Task: estimate the r2SCAN0 result for Na<sub>2</sub>BeGeP<sub>2</sub> (P3m1, no. 156).
Answer: calculated energy gap 2.77 eV

Q: What does HSE06 give for ScBiO4 (Cmmm)?
A: The R at 589 nm is 13.80 %, the refractive index n (λ = 589 nm) is 2.182, the extinction coefficient κ (λ = 589 nm) is 0.003 and the refractive index n (λ = 193 nm) is 2.142.